Calculated properties

Compound	System	Functional	Remark	Intrinsic coercive field for forward switching, from the steepest slope of the energy path [MV/cm]	Intrinsic E_c from the steepest slope of the path (backward) [MV/cm]
Ca,Ta-codoped polar orthorhombic Hf0.5Zr0.5O2 (Pca2₁) with 3.12% Ca and 6.25% Ta on the cation sites	σ = 0, one Zr15Hf14Ta2CaO64 SQS supercell, coherent polarization reversal with polar/spacer layer exchange	DFT-PBEsol	the same calculation in r2SCAN+rVV10 missed its lab check; another path to the same state is lower; real films switch at far lower fields	14.8	13.7
wurtzite GaN co-doped with Li (2.08% of cation sites) and Ti (4.17% of cation sites)	zero stress, single Ga45Ti2LiN48 SQS, homogeneous polarization switching via the nonpolar h-BN-like phase	r²SCAN+rVV10	this method missed its lab check; real films switch at far lower fields	36.2	36.2
Y,Mo-codoped polar orthorhombic ZrO2 (Pca2₁) with 6.25% Y and 3.12% Mo on the cation sites	σ = 0, one Zr29Y2MoO64 SQS supercell, coherent polarization reversal with polar/spacer layer exchange	DFT (LDA)	the same calculation in r2SCAN+rVV10 missed its lab check; real films switch at far lower fields	8.4	8.5